Computed values

compound, space group, method, result
ScFeGe2, Pbam, DFT (r2SCAN), occupation n_3d per Sc atom 2.0; occupied Sc 3d band centre relative to E_F -2.21 eV; occupation n_3d per Fe atom 6.8; occupied Fe 3d band centre relative to E_F -2.58 eV; occupation n_4s per Ge atom 1.4; occupied Ge 4s band centre relative to E_F -8.89 eV
C5H7NO, P2_1/c, r2SCAN+rVV10, occupation n_2p per N atom 4.0; N 2p-band center vs. VBM (occupied states) -5.65 eV
InZn2AgS4, I-42m, DFT (r2SCAN), occupation n_4d per Ag atom 9.8; Ag 4d-band center vs. VBM (occupied states) -2.71 eV; occupation n_3d per Zn atom 10; Zn 3d-band center vs. VBM (occupied states) -6.46 eV; occupation n_5s per In atom 0.9; In 5s-band center vs. VBM (occupied states) -6.86 eV
double perovskite RuCoY2O6, -, r2SCAN+U, occupation n_4d per Y atom 1.2; Y 4d-band center vs. VBM (occupied states) -4.64 eV; occupation n_3d per Co atom 7.2; Co 3d-band center vs. VBM (occupied states) -3.69 eV; occupation n_4d per Ru atom 5.9; Ru 4d-band center vs. VBM (occupied states) -3.88 eV
SnCu5As, P4/mmm, DFT (r2SCAN), occupation n_3d per Cu atom 9.7; occupied Cu 3d band centre relative to E_F -3.33 eV; occupation n_5s per Sn atom 1.5; occupied Sn 5s band centre relative to E_F -8.27 eV; occupation n_5p per Sn atom 3.5; occupied Sn 5p band centre relative to E_F -3.91 eV
C16H21NO2, P2_1, r2SCAN+rVV10, occupation n_2p per C atom 2.9; C 2p-band center vs. VBM (occupied states) -4.28 eV; occupation n_1s per H atom 0.7; H 1s-band center vs. VBM (occupied states) -4.63 eV; occupation n_2p per O atom 4.6; O 2p-band center vs. VBM (occupied states) -2.82 eV
C15H10ClNOS2, P-1, r2SCAN+rVV10, occupation n_2p per C atom 2.7; C 2p-band center vs. VBM (occupied states) -4.60 eV; occupation n_1s per H atom 0.7; H 1s-band center vs. VBM (occupied states) -5.42 eV; occupation n_2p per O atom 4.5; O 2p-band center vs. VBM (occupied states) -3.41 eV
In2Ag2La3, C2/m, DFT (r2SCAN), occupation n_5d per La atom 2.0; occupied La 5d band centre relative to E_F -1.65 eV; occupation n_4f per La atom 0.1; occupied La 4f band centre relative to E_F -1.14 eV; occupation n_4d per Ag atom 9.7; occupied Ag 4d band centre relative to E_F -5.07 eV
NaOs2F11, I4/mcm, DFT (r2SCAN), occupation n_5d per Os atom 5.0; Os 5d-band center vs. VBM (occupied states) -4.43 eV; occupation n_2p per F atom 5.5; F 2p-band center vs. VBM (occupied states) -4.11 eV
Sn2In6Au, P-62m, DFT (r2SCAN), occupation n_5s per Sn atom 1.4; occupied Sn 5s band centre relative to E_F -7.00 eV; occupation n_5p per Sn atom 2.5; occupied Sn 5p band centre relative to E_F -3.11 eV
Ni3Sn(PO4)4, Pm, r2SCAN+U, occupation n_3p per P atom 1.0; occupied P 3p band centre relative to E_F -5.50 eV; occupation n_2p per O atom 5.0; occupied O 2p band centre relative to E_F -3.39 eV
K3Al2(AsO4)3, Pna21, DFT (r2SCAN), occupation n_3p per K atom 6.0; K 3p-band center vs. VBM (occupied states) -11.08 eV; occupation n_3p per Al atom 0.7; Al 3p-band center vs. VBM (occupied states) -4.17 eV; occupation n_4s per As atom 0.5; As 4s-band center vs. VBM (occupied states) -8.62 eV